First-principles data

| Formula | Space group | Case | Method | Remark | Ionisation energy [eV] | experiment |
|---|---|---|---|---|---|---|
| Ba3SiI2 | Fddd | (111)-oriented surface, top layer Ba, then I, from the bulk band edges | HSE | - | 2.58 | - |
| PbTiO3 | P2/c | (010) surface, ending in Pb over 2 O and Ti, from the bulk band edges | HSE | - | 5.68 | PbTiO3 (P4mm): ionisation energy 6.9 eV (valence band maximum relative to vacuum) |
| Pr6RuBr10 | P-1 | (010)-oriented surface, top layer Br, then Br and Pr, from the bulk band edges | r²SCAN+rVV10 | 4f levels left out | 3.99 | - |
| InGeS3 | P-31m | (10-13) surface, ending in S over S, Ge (out of GeS), S (out of GeS), In, S and S, from the bulk band edges | r²SCAN+rVV10 | - | 6.31 | - |
| Zn2SnGeN4 | Pmn21 | (110) surface, ending in Sn over N, from the bulk band edges | r²SCAN | - | 5.12 | - |
| ordered Hg0.25Zn0.75Se | Pmn21 | (100)-oriented surface, top layer HgZnSe2, then Se, from the bulk band edges | r²SCAN+rVV10 | - | 5.70 | - |
| Ba3Sc(CO3)F7 | Cmcm | (010) surface, ending in half a plane of F over C, from the bulk band edges | HSE | - | 8.91 | - |
| strontium copper borate | I-42m | (103)-oriented surface, top layer SrCu2B2O6, then O, from the bulk band edges | HSE | - | 5.74 | - |